DFT results

We ran PBEsol on HSE06 bands with spin–orbit coupling on WSSe (R3m) and found that its directionally averaged electron mobility at 300 K is 629.1 cm2/V·s, its 300 K electron mobility parallel to the basal plane is 607.6 cm2/V·s, its electron mobility parallel to c at 300 K is 671.9 cm2/V·s, its p-type carrier mobility at 300 K (orientational average) is 389.5 cm2/V·s, its basal-plane hole mobility at 300 K is 469.9 cm2/V·s and its 300 K hole mobility along the crystallographic c axis is 228.8 cm2/V·s.